ZrAl$_{4}$GeS$_{10}$ (Amm2, orthorhombic) by GLLB-SC (remark: doubtful) -> average electron effective mass 1.07 mₑ
CuSrSF (P4/nmm, tetragonal) by MS2 -> average electron effective mass 0.35 mₑ
sodium antimonate (Cmcm, orthorhombic), +2% strain applied along the [010] axis by r²SCAN -> average electron effective mass 0.44 mₑ